Calculated properties

compound & space group & case & method & result \\
\hline
TaAu & P4/mmm & on the lattice of TaPt & TPSS & density of states within about 0.2 eV of the Fermi energy 0.701 states/eV per atom; average electron speed at the Fermi level 6.219 10⁵ m/s \\
Ca-Au-In compound CaAu$_{2}$In & Fm$\bar{3}$m & - & r2SCAN-L & density of states within about 0.2 eV of the Fermi energy 0.383 states/eV per atom; average electron speed at the Fermi level 9.358 10⁵ m/s \\
Ti2Pd3Ag & P4mm & on the lattice of Hf2Pd3Ag & DFT-PBEsol & density of states within about 0.2 eV of the Fermi energy 0.507 states/eV per atom; ħω_p (directional average) 3.500 eV; basal-plane Drude plasma energy ħω_p 3.773 eV; free-carrier plasma energy in the c direction 2.879 eV; direction-averaged ρλ 18.36 10⁻¹⁶ Ω m²; resistivity–mean free path product in the basal plane 15.43 10⁻¹⁶ Ω m² \\
TiTaNi2Al4 & Pmm2 & -3% uniaxial strain along [001], other dimensions held & DFT-HSE06 & density of states within about 0.2 eV of the Fermi energy 0.344 states/eV per atom; E$_{strained}$ − E$_{unstrained}$ 10.71 meV per atom; uniaxial stress (tension positive) -8.459 GPa \\
Mo-Ag-Cu compound Mo$_{2}$Ag$_{2}$Cu & I4mm & +2.4% uniaxial strain along [001] & DFT-HSE06 & density of states within about 0.2 eV of the Fermi energy 0.583 states/eV per atom; E$_{strained}$ − E$_{unstrained}$ 2.888 meV per atom; uniaxial stress (tension positive) 0.782 GPa \\
Ta-Au compound TaAu$_{3}$ & P4/mmm & - & r2SCAN+rVV10 & density of states within about 0.2 eV of the Fermi energy 0.507 states/eV per atom; average electron speed at the Fermi level 6.877 10⁵ m/s \\
Ti-Pd-Au compound Ti$_{2}$PdAu & Fm$\bar{3}$m & - & HSE12s & density of states within about 0.2 eV of the Fermi energy 1.131 states/eV per atom; average electron speed at the Fermi level 3.463 10⁵ m/s \\
TiCu2Al & P63/mmc & - & DFT (LDA) & density of states within about 0.2 eV of the Fermi energy 0.447 states/eV per atom \\
WC-type NbN & P$\bar{6}$m2 & +4.5% shear strain between [11-20] and [1-100] & DFT-r2SCAN & density of states within about 0.2 eV of the Fermi energy 0.077 states/eV per atom; direction-averaged ρλ 82.67 10⁻¹⁶ Ω m²; E$_{strained}$ − E$_{unstrained}$ 13.48 meV per atom; shear stress component 9.015 GPa \\
VTiCN & P4/nmm & - & AM05 & density of states within about 0.2 eV of the Fermi energy 0.516 states/eV per atom \\
Sr-Pt-Ga-Al compound SrPt$_{2}$GaAl & I$\bar{4}$m2 & - & DFT-PBEsol & density of states within about 0.2 eV of the Fermi energy 0.463 states/eV per atom; Hill-averaged shear modulus G$_{H}$ 27.19 GPa; Hill-averaged Young's modulus 74.98 GPa; elastic modulus C$_{11}$ 125.2 GPa; elastic modulus C$_{12}$ 83.60 GPa; elastic modulus C$_{13}$ 93.51 GPa \\
Ta-V-W-Mo compound TaV$_{2}$W$_{2}$Mo & Amm2 & on the lattice of TaNb2W2Mo & GAM & density of states within about 0.2 eV of the Fermi energy 1.076 states/eV per atom \\